According to r2SCAN, hexagonal perovskite barium vanadium trisulfide has a 450 nm reflectance of 24 %, a 550 nm reflectance of 27 %, a 633 nm reflectance of 23 % and a 650 nm reflectance of 22 %.
According to r2SCAN, the Hf-Cu-Al compound HfCuAl [P-62m] has a 450 nm reflectance of 58 %, a 550 nm reflectance of 55 %, a 633 nm reflectance of 53 % and a 650 nm reflectance of 54 %.
According to r2SCAN, Pd6Pt2Sn [C2/m] has a 450 nm reflectance of 60 %, a 550 nm reflectance of 65 %, a 633 nm reflectance of 69 % and a 650 nm reflectance of 69 %.
According to r2SCAN, Al7C3N3 [P63mc] has a 450 nm reflectance of 19 %, a 550 nm reflectance of 17 %, a 633 nm reflectance of 16 % and a 650 nm reflectance of 16 %.
According to r2SCAN, Ca3Ni2Ge4 (calcium nickel germanide) [C2/m] has a 450 nm reflectance of 38 %, a 550 nm reflectance of 45 %, a 633 nm reflectance of 48 % and a 650 nm reflectance of 46 %.
At the r2SCAN level, YNi2Sb (yttrium nickel antimonide) [P63/mmc] shows a 450 nm reflectance of 38 %, a 550 nm reflectance of 38 %, a 633 nm reflectance of 41 % and a 650 nm reflectance of 42 %.
According to r2SCAN, the Mg-Ni-Zn compound MgNi4Zn5 [P4/mmm] has a 450 nm reflectance of 44 %, a 550 nm reflectance of 55 %, a 633 nm reflectance of 63 % and a 650 nm reflectance of 64 %.
According to r2SCAN, Zr3NiRhPtAl3 [P-6] has a 450 nm reflectance of 52 %, a 550 nm reflectance of 58 %, a 633 nm reflectance of 56 % and a 650 nm reflectance of 56 %.
According to r2SCAN, the La-Rh-Cu compound La4Rh3Cu [Pmm2] has a 450 nm reflectance of 53 %, a 550 nm reflectance of 55 %, a 633 nm reflectance of 56 % and a 650 nm reflectance of 56 %.
At the r2SCAN level, PdCu2Au6 [C2/m] shows a 450 nm reflectance of 51 %, a 550 nm reflectance of 58 %, a 633 nm reflectance of 64 % and a 650 nm reflectance of 65 %.
According to r2SCAN, the Ru-Cu-Ga compound RuCuGa2 [P4/mmm] has a 450 nm reflectance of 43 %, a 550 nm reflectance of 48 %, a 633 nm reflectance of 54 % and a 650 nm reflectance of 55 %.
According to r2SCAN, IrPt2Sb6 [P-31m] has a 450 nm reflectance of 62 %, a 550 nm reflectance of 58 %, a 633 nm reflectance of 56 % and a 650 nm reflectance of 56 %.
According to r2SCAN, Ag2AuSb (silver gold antimonide) [I4/mmm] has a 450 nm reflectance of 59 %, a 550 nm reflectance of 69 %, a 633 nm reflectance of 75 % and a 650 nm reflectance of 75 %.
At the r2SCAN level, BiPtTeO6 [P-31c] shows a 450 nm reflectance of 26 %, a 550 nm reflectance of 22 %, a 633 nm reflectance of 15 % and a 650 nm reflectance of 14 %.
At the r2SCAN level, BaSn3Ge (barium tin germanide) [Cm] shows a 450 nm reflectance of 59 %, a 550 nm reflectance of 60 %, a 633 nm reflectance of 63 % and a 650 nm reflectance of 64 %.
According to r2SCAN, the La-Ni-Sn compound LaNiSn2 [Cmcm] has a 450 nm reflectance of 45 %, a 550 nm reflectance of 46 %, a 633 nm reflectance of 49 % and a 650 nm reflectance of 49 %.
According to r2SCAN, Ca2LaAg2 [P4/mbm] has a 450 nm reflectance of 58 %, a 550 nm reflectance of 58 %, a 633 nm reflectance of 59 % and a 650 nm reflectance of 58 %.
At the r2SCAN level, ScZr2Rh [Immm] shows a 450 nm reflectance of 50 %, a 550 nm reflectance of 58 %, a 633 nm reflectance of 58 % and a 650 nm reflectance of 58 %.
At the r2SCAN level, divanadium hydride [I41/amd] shows a 450 nm reflectance of 56 %, a 550 nm reflectance of 55 %, a 633 nm reflectance of 55 % and a 650 nm reflectance of 55 %.
At the r2SCAN level, the Co-Ru-Ga-Al compound CoRuGaAl [F-43m] shows a 450 nm reflectance of 44 %, a 550 nm reflectance of 50 %, a 633 nm reflectance of 55 % and a 650 nm reflectance of 55 %.
At the r2SCAN level, Ni5Ga3 [Cmmm] shows a 450 nm reflectance of 46 %, a 550 nm reflectance of 58 %, a 633 nm reflectance of 63 % and a 650 nm reflectance of 65 %.
At the r2SCAN level, Y2Ni4InGe3 [P-4m2] shows a 450 nm reflectance of 39 %, a 550 nm reflectance of 49 %, a 633 nm reflectance of 53 % and a 650 nm reflectance of 53 %.
According to r2SCAN, the Cu-Zn-Al compound Cu3Zn2Al8 [Cmmm] has a 450 nm reflectance of 70 %, a 550 nm reflectance of 70 %, a 633 nm reflectance of 63 % and a 650 nm reflectance of 62 %.
According to r2SCAN, SrCu3In3 [Pmmn] has a 450 nm reflectance of 60 %, a 550 nm reflectance of 55 %, a 633 nm reflectance of 69 % and a 650 nm reflectance of 71 %.
According to r2SCAN, IrAl4Ge (iridium aluminum germanide) [I41/amd] has a 450 nm reflectance of 49 %, a 550 nm reflectance of 47 %, a 633 nm reflectance of 42 % and a 650 nm reflectance of 41 %.
At the r2SCAN level, MgZn4Ga [F-43m] shows a 450 nm reflectance of 85 %, a 550 nm reflectance of 86 %, a 633 nm reflectance of 88 % and a 650 nm reflectance of 88 %.
According to r2SCAN, the Y-Ag-Ga compound YAgGa6 [P4/mmm] has a 450 nm reflectance of 65 %, a 550 nm reflectance of 62 %, a 633 nm reflectance of 62 % and a 650 nm reflectance of 62 %.
At the r2SCAN level, the Zn-Ga compound ZnGa [C2/m] shows a 450 nm reflectance of 83 %, a 550 nm reflectance of 82 %, a 633 nm reflectance of 79 % and a 650 nm reflectance of 79 %.
According to r2SCAN, CaPdCu4 [F-43m] has a 450 nm reflectance of 55 %, a 550 nm reflectance of 57 %, a 633 nm reflectance of 61 % and a 650 nm reflectance of 62 %.
At the r2SCAN level, the Ba-Pd-Sn compound BaPdSn6 [P4/mmm] shows a 450 nm reflectance of 64 %, a 550 nm reflectance of 62 %, a 633 nm reflectance of 63 % and a 650 nm reflectance of 63 %.
According to r2SCAN, the Sc-Ru-Ir-Sn compound Sc4RuIr2Sn [R-3m] has a 450 nm reflectance of 40 %, a 550 nm reflectance of 42 %, a 633 nm reflectance of 51 % and a 650 nm reflectance of 52 %.
At the r2SCAN level, Sr2Pt6SnSi (strontium platinum tin silicide) [C2/m] shows a 450 nm reflectance of 53 %, a 550 nm reflectance of 52 %, a 633 nm reflectance of 54 % and a 650 nm reflectance of 54 %.